Calculated properties

## tetragonal BaTiO3(001) thin film (space group P4mm) with rhodium (001) top and bottom electrodes shorted together, 16 cation planes thick, ending in TiO2 below and BaO above, fcc Rh strained to fit the film, abrupt single-domain model, polarized toward the top interface, reached by spontaneous reversal from the opposite polarity, at the interface that the polarization points toward
r²SCAN+rVV10 results
remark: not checked against measurements
areal density of contacts from the film's Ba to the electrode's Rh: 31.8 per nm²
shortest length of contacts from the film's Ba to the electrode's Rh: 3.15 Å
mean length of contacts from the film's Ba to the electrode's Rh: 3.96 Å